DFT results

MgHfF6 in Fm-3m by HSE06+BSE => optical gap (lowest bright exciton) 7.176 eV, index of refraction n at a wavelength of 589 nm accounting for electron-hole attraction 1.451
cubic zinc dioxide, (110) biaxial strain, ε = +1% by G0W0+BSE (remark: doubtful: the k-points may have missed a band edge, or a crossing of bands) => optical gap (lowest bright exciton) 4.505 eV
calcium dibromide (CaBr2) in R-3m by HSE06+BSE => optical gap (lowest bright exciton) 5.336 eV, index of refraction n at a wavelength of 589 nm accounting for electron-hole attraction 1.935
B-ditantalum pentoxide, (001) biaxial strain, ε = -1% by HSE06+BSE => optical gap (lowest bright exciton) 4.441 eV, index of refraction n at a wavelength of 589 nm accounting for electron-hole attraction 2.404; vs experiment: unstrained Ta2O5 (phase not stated): refractive index 2.24 (single crystal, at 514.5 nm)
RbTlCuAuI4 in C2, uniaxial strain ∥ [100]: +1% by HSE06+BSE (remark: doubtful: the k-points may have missed a band edge, or a crossing of bands) => optical gap (lowest bright exciton) 2.661 eV
M'-YTaO4 in P2/c by HSE06+BSE (remark: doubtful: the result may have an error that comes from the set-up or the analysis) => optical gap (lowest bright exciton) 5.450 eV
NaH3N3C3O3Cl in R3m, -2.25% biaxial strain in the (0001) plane by G0W0+BSE (remark: doubtful: the step to a band edge, which was taken from another method's bands, may not hold here) => optical gap (lowest bright exciton) 7.400 eV
potassium azide (KN3) in R-3m, +4.5% shear, axes [1-100] and [11-20] by HSE06+BSE => optical gap (lowest bright exciton) 4.494 eV